First-principles data

crystal  system  method  remark  segregation energy from a substitutional site in bulk MoSi2 (negative if bound) (most stable site) [eV]
zinc substituted for silicon at the (112)[1-10] symmetrical tilt grain boundary in C11b-structured MoSi₂  A = 0.82 nm² per solute  RPBE  not checked against measurements  -0.18